Computed values

band alignment in G0W0 (on r²SCAN's bands) predicts that the (010) surface of Ba4DyO(BO3)3 in Cm (atoms: as cut) (remark: from the mean of two faces 1.7 eV apart; 4f levels left out) has a G0W0 ionization potential of 7.71 eV and a G0W0 electron affinity of 1.34 eV.

band alignment in G0W0 (on r²SCAN's bands) gives tetragonal ordered Mg₀.₅Hg₀.₂₅Cd₀.₂₅Se(110) in I4̄2m, no. 121 (remark: from the mean of two faces 0.4 eV apart) a G0W0 ionization potential of 7.10 eV and a G0W0 electron affinity of 4.72 eV.